Computed values

* GaCr2V2Se8 (Imm2): r2SCAN electron occupation of the 4s subshell per gallium atom 1.1, normalized first moment of the occupied Ga 4s projected density of states about EF -7.91 eV, electron occupation of the 4p subshell per gallium atom 1.7, electron occupation of the 3d subshell per chromium atom 4.8, normalized first moment of the occupied Cr 3d projected density of states about EF -2.41 eV, electron occupation of the 3d subshell per vanadium atom 3.7
* C8H20N6O4S2 (P-1): r2SCAN+rVV10 24 component of the elastic stiffness tensor in Voigt notation -4.3 GPa, 25 component of the elastic stiffness tensor in Voigt notation -0.9 GPa, 26 component of the elastic stiffness tensor in Voigt notation -11.3 GPa, 34 component of the elastic stiffness tensor in Voigt notation -6.2 GPa, 35 component of the elastic stiffness tensor in Voigt notation -1.7 GPa, 36 component of the elastic stiffness tensor in Voigt notation -0.3 GPa
* Sr2Mg3Ga (R-3m): r2SCAN modulus of the magnesium nuclear quadrupole coupling e²Qq/h 1.71 MHz, highest Mg NQR frequency 0.472 MHz, electric field gradient (EFG) Vzz at gallium nuclei 3.30 ×10²¹ V/m², ηQ(Ga) 0.00, modulus of the gallium nuclear quadrupole coupling e²Qq/h 13.7 MHz, highest Ga NQR frequency 6.83 MHz
* Rb2AgTaS4 (Fddd): r2SCAN+rVV10 electron effective mass along [100] 1.7 m₀, conduction-band effective mass along c 3.2 m₀, electron effective mass along the b axis 4.7 m₀
* CaCu4Ga (Cmmm): r2SCAN average Ca Bader charge 1.39 e, average Cu Bader charge -0.31 e, average Ga Bader charge -0.14 e
* YBi3S6 (P21/m): r2SCAN+rVV10 44 component of the elastic stiffness tensor in Voigt notation 12.0 GPa, 55 component of the elastic stiffness tensor in Voigt notation 14.2 GPa, 66 component of the elastic stiffness tensor in Voigt notation 25.2 GPa, 15 component of the elastic stiffness tensor in Voigt notation 3.3 GPa, 25 component of the elastic stiffness tensor in Voigt notation 4.3 GPa, 35 component of the elastic stiffness tensor in Voigt notation -3.1 GPa
* Co2Ni2Rh (C2/m): r2SCAN plasma frequency ωp 5.62 eV, r.m.s. Fermi speed 4.35 ×10⁵ m/s, interconnect figure of merit ρλ 8.50 ×10⁻¹⁶ Ω m², lowest plasma frequency ωp 5.49 eV, largest intraband plasma frequency 5.70 eV, figure of merit ρλ along the optimal transport axis 7.81 ×10⁻¹⁶ Ω m²
* TlHgInCl2 (P21/m): HSE06 calculated band-gap energy 1.43 eV